compound  system  method  remark  result
In + Hf system (two neutral atoms in free space)  lowest electronic state found, relative to the separated-atom limit  scalar-relativistic ωB97M-V  not checked against measurements  potential energy of interaction with the atoms 0.4 Å apart 7875.5 eV; potential energy of interaction with the atoms 0.45 Å apart 5425.2 eV; potential energy of interaction with the atoms 0.5 Å apart 3833.0 eV; potential energy of interaction with the atoms 0.6 Å apart 2068.7 eV; potential energy of interaction with the atoms 0.7 Å apart 1183.4 eV; potential energy of interaction with the atoms 0.8 Å apart 693.9 eV
rhombohedral BaTiO₃  Ga_Ba defect, under the most favourable growth conditions for the dopant, Δμ_Ga = 0 eV and Δμ_Ba = -3.36 eV relative to the elemental phases  r2SCAN with HSE06 band edges  not checked against measurements  ΔEf(q = +1) with the Fermi energy at the VBM -0.64 eV; ΔEf(q = 0) with the Fermi energy at the VBM 2.36 eV; ΔEf(q = -1) with the Fermi energy at the VBM 5.06 eV; midgap formation energy 1.34 eV
methylated amorphous SiO2 (a model of SiOCH), with 2.8 Si-CH3 and 1.4 OH per nm²  MoO2Cl2 adsorbed on a full inhibitor layer of acetylacetone (enol) (bound by Hacac + OH* → C5H7O2* + H2O; 0.7 per nm²), 1.45 nm² cell  HSE06-D3(BJ)//r2SCAN+rVV10  not checked against measurements; one patch of a glass that a learned potential made; the slab may have a lower form  molecular ΔE_ads (negative for binding) -0.67 eV
Ne + Si system (two neutral atoms in free space)  lowest electronic state found, relative to the separated-atom limit  scalar-relativistic r2SCAN  not checked against measurements  potential energy of interaction with the atoms 2.4 Å apart 0.101 eV; potential energy of interaction with the atoms 2.6 Å apart 0.028 eV; potential energy of interaction with the atoms 2.8 Å apart -0.003 eV
β-Si₃N₄(0001) with 6.0 OH/nm² and 6.0 NH/nm²  reaction O-H* + HfCpCl3 → O-Hf(C5H5)Cl2* + HCl (HfCpCl3 = trichloro(cyclopentadienyl)hafnium), simulation cell cross-section 1.50 nm²  HSE06-D3(BJ)//r2SCAN+rVV10  not checked against measurements; the slab has a lower form  ΔE, separated reactants → separated products -0.39 eV
monoclinic (P21/c) HfO₂ with Sc on 12.5% of cation sites and F on 6.25% of anion sites  zero stress, one Hf₂₈Sc₄O₆₀F₄ special quasirandom structure (SQS)  LDA  not checked against measurements  energy relative to the polar orthorhombic Pca2_1 phase -48.5 meV per formula unit
amorphous InGaZnO4 (cooled at 3 K/ps)  O atom (bonded to 3 In and 1 Zn at 2.06 to 2.29 Å), defect-free, quenched sample 8  r2SCAN  such values missed their lab check; a learned potential made the glass  ¹⁷O quadrupolar coupling constant C_Q 4.91 MHz; quadrupolar asymmetry 0.48
aqueous conversion of [Cu(C2H8N2)(H2O)]⁺ (distorted trigonal planar, singlet, ligand bound by 2 amine N) to [Cu(C2H8N2)(H2O)2]⁺ (tetrahedral, singlet, ligand bound by 2 amine N)  balanced by liquid water; ligand, in any protonation state: ethylenediamine  ωB97M-V/SMD//B3LYP-D4 with no outer waters  not checked against measurements  standard free energy change ΔG° at 25 °C 9.8 kJ/mol
reaction cyclo[CH2CH2CH2CHCH]* → cyclo[CH2CH2CHCHCH]* + H* on Mo/Si-terminated tetragonal MoSi2(110)  -  harmonic transition-state theory on optB88-vdW//rev-vdW-DF2  the same calculation in rev-vdW-DF2 missed its lab check on barriers  log10 kf(200 °C) in s⁻¹ 6.7; log10 kf(300 °C) in s⁻¹ 7.8; log10 kf(400 °C) in s⁻¹ 8.6; log10 of the site-normalized backward rate constant in s⁻¹ at unit coverages, 300 °C 8.0; log10 of the reaction probability per incident gas molecule at 300 °C -0.8
the gas-phase reaction HN(CH3)2 + cyclo[NHSiH2NHSiH2] → CH3N(CH3)SiH2NHSiH2NH2  second reactant: a molecular model of a silazane ring of two Si; surface modeled: silicon nitride  ωB97X-D3(BJ)  -  q_Hirshfeld(Si) at the reaction site in the product 0.39 e
Ti + Pt system (two neutral atoms in free space)  lowest electronic state found, relative to the separated-atom limit  scalar-relativistic CCSD(T)  not checked against measurements; lacks spin-orbit coupling, which matters here  potential energy of interaction with the atoms 1.6 Å apart 2.494 eV; potential energy of interaction with the atoms 1.8 Å apart -2.687 eV; potential energy of interaction with the atoms 2 Å apart -4.143 eV
Si₀.₅Ge₀.₅(100)-(2×1) with one H per dimer atom, after Cl substitution of 0.8 H per nm²  removal of one surface atom as SiCl(g), 1.23 nm^2 surface supercell  rev-vdW-DF2//r2SCAN+rVV10  not checked against measurements; an upper bound; one random arrangement of the alloy  lowest-energy removal cost among the sites examined, any ligands taken off the surface 5.12 eV
bare TiN(100)  reaction Ru(EtCp)(dmpd) → Ru(EtCp)* + dmpd* (Ru(EtCp)(dmpd) = (2,4-dimethylpentadienyl)(ethylcyclopentadienyl)ruthenium) at a full inhibitor layer of aniline (bound by aniline → C6H6N* + ½ H2; 4.5 per nm²), 1.78 nm² cell, gas at 10 Pa  transition-state theory on r2SCAN+rVV10  not checked against measurements; a surface atom is drawn up, over an unknown barrier; from a constrained structure, not a true saddle; its electronic state is in doubt; the final products' energy is unknown; with estimated vibrations  log10 of the net rate per site in s⁻¹ at 150 °C, ignoring competing reactions -71.4; log10 of the net rate per site in s⁻¹ at 250 °C, ignoring competing reactions -58.1; log10 of the net rate per site in s⁻¹ at 350 °C, ignoring competing reactions -49.0
the gas-phase dissociation InMe2(SH)⁻ → InMe(SH)⁻ + CH3  -  ωB97M-V//ωB97X-D3(BJ)  not checked against measurements  0 K dissociation energy 1.41 eV
gas-phase formation of InH(CH₃)₂ and SiHCl₂CH₃ from In(CH₃)₃ and SiH₂Cl₂ via ligand exchange  -  CCSD(T)//ωB97X-D3(BJ)  not checked against measurements  298 K reaction enthalpy -32.6 kJ/mol
amorphous HfO2 on amorphous InGaZnO4  O atom (bonded to 1 Ga at 1.84 Å and 2 In at 2.12 to 2.17 Å; 5.5 Å from the defect's centre; 3.4 Å into the amorphous InGaZnO4 from the interface) at an O vacancy (charge 0; 6.5 Å into the amorphous InGaZnO4 from the interface) in a stack  HSE06 ΔSCF  atoms' shifts narrowly missed their lab check; one small model of the interface  ΔBE (O 1s, same atom, with defect minus without) -0.09 eV